Simulation summary

With unimolecular rate theory on CCSD(T)//PBE0-D3(BJ), we obtain for gaseous Sc(Me-amd)Cp2 (10 Pa in 100 Pa of N2, Me-amd: N,N'-dimethylacetamidinate) (remark: the same calculation in ωB97M-V missed its lab check on main-group rates; faster routes may be missing) a log10 of the upper limit to the total single-step unimolecular decomposition rate in s⁻¹ at 100 °C of -22.6, a log10 of the upper limit to the total single-step unimolecular decomposition rate in s⁻¹ at 200 °C of -14.2, a log10 of the upper limit to the total single-step unimolecular decomposition rate in s⁻¹ at 300 °C of -9.4, a log10 of the upper limit to the total single-step unimolecular decomposition rate in s⁻¹ at 400 °C of -6.0 and a minimum possible temperature for the overall single-step unimolecular decomposition rate to reach 0.01 s⁻¹ of 575 °C. With HSE06 on r2SCAN geometries, we obtain for Ga-doped ZnO (P63mc, 2.08% of Zn sites substituted, 8.8×10²⁰ cm⁻³) (periodically repeated neutral dopants, lattice constants fixed at the undoped r2SCAN values, no SOC) (remark: not checked against measurements) an E_F − E_CBM of the pure host at equal electron concentration with a homogeneous compensating background charge of 1.038 eV. Calculations on a 5-layer stack of MoS2 in AbA CaC AbA BcB CbC stacking (bottom-up stacking notation, uppercase anions) with r2SCAN+rVV10 (remark: not checked against measurements) yield a conduction band minimum at K relative to the top vacuum level of -4.500 eV, a contribution of layer 1 from the bottom to the conduction band minimum of 0.00 %, a contribution of layer 2 from the bottom to the conduction band minimum of 100 %, a contribution of layer 3 from the bottom to the conduction band minimum of 0.00 %, a contribution of layer 4 from the bottom to the conduction band minimum of 0.00 % and a contribution of layer 5 from the bottom to the conduction band minimum of 0.00 %. With rev-vdW-DF2//r2SCAN+rVV10, we obtain for the etch step CH3F(g) → CH3 (on 1 O) + F (on 1 Hf) (CH3F breaking its C-F bond) on clean m-HfO2(-111) (1.31 nm² slab cell) (remark: not checked against measurements) an adsorption energy E_ads prior to reaction, with negative values for exothermic adsorption of -0.63 eV and a product energy with respect to the separated reactants of -1.86 eV. Calculations on vanadium incorporated on the Si sublattice in CoSi [P2_13] with RPBE + defect scattering theory (remark: not checked against measurements; only the initial slope, as a whole at.% may add far less; may not be converged with the cell's size) yield a residual resistivity per atomic percent in the dilute limit of 44.4 μΩ cm per at.%. With LAK on r2SCAN geometries, we obtain for a Ga atom (bonded to 4 O; 3.37 Å from the defect) at an O vacancy holding one H (charge -1; as H on metal; the missing O was bonded to 1 In and 2 Zn; nearest metals Zn at 1.2 Å, In at 1.9 Å, Zn at 2.1 Å, Ga at 3.1 Å and Zn at 3.7 Å) in low-density a-InGaZnO4 model with ρ = 5.53 g·cm⁻³ (remark: such values missed their lab check; a learned potential made the glass; metals trap two of the electrons, and in HSE06 such forms are almost never as stable as charge +1; includes a lasting rearrangement of the glass; the sign means little, as η is near 1) a gallium-71 quadrupolar coupling C_Q of -19.5 MHz. With HSE06, we obtain for Ga migration by the interstitial mechanism in HfSiO4 [I41/amd] (path: the lowest for long-range travel along one line, charge +3) (remark: not checked against measurements) a migration barrier E_m of 0.30 eV, an activation volume for migration (positive when the barrier increases with pressure) of 1.7 Å3, a ∂E_m/∂ε_biax in the (001) plane, tensile strain positive of -60 meV/% and a strain derivative of the migration barrier for uniaxial stress along [100] (tensile strain positive) of -29 meV/%. Calculations on a freestanding 1.75-nm-thick (110)-oriented thin film of Au [Fm-3m] (12-atomic-layer film with current flowing along [001] at 300 K) with PBEsol + non-self-consistent spin-orbit coupling on rescaled r2SCAN geometries (remark: not checked against measurements) yield a ballistic conductance per unit width of 15.7 G₀/nm, a ballistic electrical conductance divided by cross-section area of 0.704 ×10¹⁵ S/m², a ballistic conductance per area normalized to the bulk value of 0.796 and a σ/σ_bulk in the constant relaxation time approximation with τ = τ_bulk of 0.648. With PBEsol ΔSCF on r2SCAN geometries, we obtain for the Sn–P complex (Sn_Si–P_Si) in quartz (SiO2) [P3_221] (charge +1, atom: P with 4 O at 1.52 to 1.54 Å, part of the defect) (remark: such values missed their lab check, which had only other elements) a P 2p XPS chemical shift vs. P on the Si site (q = +1) of -0.34 eV. Calculations on an O atom (bonded to 4 In; 3.95 Å from the defect) at interstitial H (charge -1; as a hydroxyl; nearest metals In at 2.4 Å, In at 2.7 Å, In at 2.7 Å, In at 2.7 Å and In at 2.8 Å) in amorphous In-Zn-O with In:Zn = 5:1 with HSE06 on r2SCAN geometries (remark: such values missed their lab check; a learned potential made the glass; it may ionize in a larger cell; metals trap two of the electrons, and in HSE06 such forms are almost never as stable as charge +1) yield a ¹⁷O quadrupole coupling C_Q (eQV_zz/h) of -1.67 MHz. With PBEsol, we obtain for rutile TiO2 (epitaxial (111) film with 50% of the strain needed to match RuO2, C2/m symmetry) (remark: not checked against measurements) a softest optical mode frequency at Γ (24 atoms per cell, LO-TO splitting not included) of 20 cm-1 and a Gamma-point frequency of the top optical branch (24-atom cell, nonanalytic term omitted) of 809 cm-1. Calculations on the gas-phase dissociative electron attachment e⁻ + GeHF → GeF + H⁻ with CCSD(T)//ωB97X-D3(BJ) (remark: not checked against measurements) yield a thermochemical onset at 0 K of 2.12 eV. With r2SCAN, we obtain for the asymmetric 61° grain boundary (1 -1 0 1)/(8 -3 -5 -7) in hcp Ru a largest void radius, taken to atomic centers with no atomic radius subtracted of 2.19 Å. Calculations on the gas-phase reaction ZrCl3(NEtMe) → ZrHCl3 + MeN=CHMe with PBE0-D3(BJ) yield a transition-state imaginary wavenumber (magnitude) of 205 cm-1, a length of the C-H bond being cleaved at the first-order saddle point of 1.914 Å, a length of the Zr-N bond being cleaved at the first-order saddle point of 2.286 Å and a forming Zr-H bond length in the transition state of 1.886 Å. Calculations on zinc blende Al0.83Sc0.17N with O on 6.25% of the anion sites and compensating vacancies on 2.08% of the cation sites (stress-free, one quasi-random Al39Sc8N45O3 cell) with r2SCAN+rVV10 (remark: not checked against measurements) yield a lattice parameter a of 4.446 Å. Calculations on the gas-phase reaction InMe2(OH) → InMe2 + OH with a collision-limit estimate on r2SCAN-D4//PBE0-D3(BJ) (remark: not checked against measurements) yield a log10 of the upper limit to the high-pressure-limit rate constant (s⁻¹) at 200 °C of -23.8, a log10 of the upper limit to the high-pressure-limit rate constant (s⁻¹) at 300 °C of -16.5 and a log10 of the upper limit to the high-pressure-limit rate constant (s⁻¹) at 400 °C of -11.4. With r2SCAN-D4//ωB97X-D3(BJ), we obtain for the gas-phase dissociative ionization e⁻ + In(EtCp)Me2 → InMe2⁺ + EtCp + 2 e⁻ (remark: not checked against measurements) a thermochemical onset at 0 K of 8.26 eV. With HSE06 on r2SCAN geometries, we obtain for an In atom (bonded to 6 O; 2.62 Å from the defect) at interstitial H (charge -1; as H on metal; nearest metals Zn at 1.5 Å, In at 2.2 Å, Zn at 2.5 Å, In at 2.6 Å and Zn at 2.8 Å) in amorphous In-Zn-O with In:Zn = 1:2 (remark: such values missed their lab check, which had only other elements; a learned potential made the glass; usually not the lowest form at this charge; includes a lasting rearrangement of the glass) an indium-115 quadrupolar coupling C_Q of -314 MHz. Calculations on interstitial H in TiN [Fm-3m] (another low site, H next to 1 N, 1.00 Å from the nearest ideal N site) with r2SCAN yield a H vibrational energy ħω (lowest of three modes, frozen host lattice) of 147 meV, an intermediate ħω of the three localized H modes in a rigid host lattice of 147 meV and an energy of the highest of the three local vibrational modes of H in a frozen host lattice of 340 meV. With r2SCAN + defect scattering theory, we obtain for B incorporated on the Ni sublattice in NiSi2 [Fm-3m] (remark: not checked against measurements; the real crystal may never be dilute in its defects) a residual resistivity per atomic percent in the dilute limit of 23.0 μΩ cm per at.%. Calculations on gaseous WF4(OH) (name: tetrafluoro(hydroxo)tungsten) with ωB97M-V//ωB97X-D3(BJ) (remark: not checked against measurements) yield an ionisation energy (vertical) of 9.39 eV, an adiabatic ionization energy (AIE) of 8.60 eV and an EA_vert of 1.36 eV. Calculations on the gas-phase reaction Zr(iBu)(NMe2)3 → ZrH(NMe2)3 + Me2C=CH2 with transition-state theory on ωB97M(2)//PBE0-D3(BJ) (remark: not checked against measurements) yield a log10 of the high-pressure-limit unimolecular rate constant k∞ in s⁻¹ at 200 °C of -0.8, a log10 of the high-pressure-limit unimolecular rate constant k∞ in s⁻¹ at 300 °C of 1.6 and a log10 of the high-pressure-limit unimolecular rate constant k∞ in s⁻¹ at 400 °C of 3.3. With RPBE//rev-vdW-DF2, we obtain for CH3C(CH2)O(ads) → CH3CO(ads) + CH2(ads) on Mo(110) an energy barrier for the surface reaction from the adsorbed initial state of 0.62 eV. With ωB97X-D3(BJ), we obtain for the BF3 + BCl3 → BClF2 + BCl2F ligand-exchange transition state in the gas phase (elementary reaction 2 of 2 in the spin-singlet route) an imaginary frequency magnitude of 231 cm-1 and a net Hirshfeld charge on the first reactant moiety of -0.06 e. Calculations on the gas-phase dissociative electron attachment e⁻ + Pb(OH)2 → Pb(OH) + OH⁻ with CCSD(T)//ωB97X-D3(BJ) (remark: not checked against measurements) yield a thermochemical onset at 0 K of 1.67 eV. With harmonic transition-state theory on r2SCAN+rVV10//rev-vdW-DF2, we obtain for the reaction Ti(CH3CH(CH3)O)* → Ti(CH3C(CH3)O)* + H* on Al-terminated γ-TiAl(110) (remark: the same calculation in rev-vdW-DF2 missed its lab check on barriers; the energy of spin polarization is rev-vdW-DF2's; the barrier may be too low, as DFT didn't follow the whole path; the slab's lower magnetic state isn't used) a decadic logarithm of the forward rate coefficient in s⁻¹ at 200 °C of 6.2, a decadic logarithm of the forward rate coefficient in s⁻¹ at 300 °C of 7.3, a decadic logarithm of the forward rate coefficient in s⁻¹ at 400 °C of 8.1 and a log10 of the reverse rate constant in s⁻¹ at 300 °C, per site at unit coverages of 6.7. Calculations on wurtzite AlN with In on 16.7% of the cation sites ((0001) film at +1% biaxial strain, one quasi-random Al40In8N48 cell) with PBEsol (remark: not checked against measurements) yield a stiffened longitudinal acoustic velocity along c of 9.13 km s⁻¹. With r2SCAN, we obtain for monolayer SnSe (SnS type) (paraelectric structure with the lattice parameters of the polar phase, at a biaxial strain of -1%) (remark: not checked against measurements) an energy measured from that of the polar phase of 120.65 meV per 4-atom cell. Calculations on the decomposition of adsorbed Mo(NH3)F to adsorbed MoF and NH3 over the Mo/N-terminated (001) surface of β-Mo2N with rev-vdW-DF2 (remark: this method missed its lab check) yield an energy barrier for the surface reaction from the adsorbed initial state of 0.27 eV. With LAK, we obtain for O_i in a stack of amorphous SiO2 between Ru(0001) electrodes at 1.1 excess O per square nanometre (interface #1, 1.2 Å from the electrode's outermost atomic layer, 10.5×10¹³/cm²) (remark: one site in one model) a defect-induced gain in Bader electrons of the electrode of -0.95 and an oxygen Bader charge of -0.96 e. With r2SCAN, we obtain for an ordered substitutional alloy with B occupying 1/32 of the Si sites in Si [Fd-3m] (I-43m Si31B cell, zero net charge, (111)[11-2] shear deformation with all other strains free to relax) a τ_true(γ = 21%) of 8.43 GPa, a τ_true(γ = 24.5%) of 8.74 GPa, a τ_true(γ = 28%) of 9.14 GPa, a τ_true(γ = 31.5%) of 9.47 GPa and a τ_true(γ = 35%) of 9.27 GPa. With harmonic transition-state theory on rev-vdW-DF2, we obtain for the reaction RhO(MeCp)* → RhO* + (MeCp)* on Rh(211) (remark: this method missed its lab check on barriers) a decadic logarithm of the forward rate coefficient in s⁻¹ at 200 °C of 4.2, a decadic logarithm of the forward rate coefficient in s⁻¹ at 300 °C of 5.6, a decadic logarithm of the forward rate coefficient in s⁻¹ at 400 °C of 6.6 and a log10 of the reverse rate constant in s⁻¹ at 300 °C, per site at unit coverages of 1.4.